Simulation summary

Crystal  Case  Theory  Remark  E − E_Pca2_1 [meV per formula unit]
t-Hf$_{0.5}$Zr$_{0.5}$O$_{2}$ (space group P42/nmc) with 6.25% Ge on cation sites and 1.56% uncompensated V_O per O site  stress-free, one quasi-random Hf15Zr15Ge2O63 cell  r²SCAN+rVV10  this method missed its lab check; the tetragonal cell is distorted, and is tetragonal only on average  1.8